Computed values

Task: estimate the r2SCAN+rVV10 result for the reaction O-HfCl3* + H2Se → O-HfCl2(SeH)* + HCl (co-reactant's ligand exchange; following O-H* + HfCl4 → O-HfCl3* + HCl; the grafted Hf is bonded to one O and one OH of the surface) on silanol-terminated SiO2(101) in the α-cristobalite structure, αOH = 4.9 OH/nm² (single silanols only) (1.63 nm² cell).
Answer: new Hf-Se bond length in the product 2.61 angstrom